Computed values

Compound	Space group	Case	Theory	Remark	Result
(10-10) surface of AlN with one NH2 group bound to each outermost aluminum atom and one hydrogen atom to each outermost nitrogen atom	-	Cl atom (bonded to Al; accepting 2 H bonds from N) of intact adsorbed AlMe2Cl, at a coverage of 1.08/nm²	PBEsol ΔSCF on r2SCAN+rVV10 geometries	its lab check passed, but had no case like this	Cl 2p3/2 BE (vs. E_vac of the adsorbate-free surface, one-point calibration to experiment) 202.97 eV
a single V adatom on Pt(111)	-	-	transition-state theory on RPBE with r2SCAN+rVV10's prefactor	the same calculation in r2SCAN+rVV10 missed its lab check on barriers; functionals disagree on its spin; the prefactor is assumed, and may be tenfold off	single-path rate of place exchange between adatom and surface atom at 25 °C 0.00012 s⁻¹; single-path rate of place exchange between adatom and surface atom at 100 °C 0.24 s⁻¹; single-path rate of place exchange between adatom and surface atom at 250 °C 1400 s⁻¹; single-path rate of place exchange between adatom and surface atom at 400 °C 170000 s⁻¹
4H-SiC	P63mc	C on Si's site next to a vacancy of Si, on the hexagonal site of Si and the quasi-cubic site of Si, net spin 2 μB at charge -2 and 1 μB at charge -3	hybrid DFT (HSE06)	the spin is unsure; from an extrapolated curve; such barriers missed their lab check, and real ones can be far lower	electron capture barrier E_b (classical, CCD, initial charge state q = -2) 0.00 eV
nickel silicide NiSi2	Fm-3m, cubic	Ag diffusing by the vacancy mechanism, Ag substituting for Ni together with an Ni vacancy as the initial state, whose lowest-energy solute-vacancy complex places Ag on an Si site	PBEsol on r2SCAN geometries	not checked against measurements; an upper bound; activation energies built on it missed their lab check	3D migration barrier 3.40 eV; peak energy of the highest impurity–vacancy exchange step, measured from the most strongly bound impurity–vacancy pair 3.17 eV